At the r²SCAN level, MoO2 in No. 62 shows a ratio of the two largest principal plasma energies (smaller/larger) of 0.28, a solar absorptance αs (flat surface) of 64 %, a light transmittance τv of a layer of thickness 200 nm under daylight illumination of 3 %, a plasmonic FOM (−Re ε/Im ε) at 555 nm of 0.00, a reflectance (555 nm) of 30 % and a reflectance difference between polarizations at 555 nm of 22 points. According to PBEsol, CuBiTe2 in No. 160 has a shear modulus G of 18 GPa and a Young modulus of 49 GPa.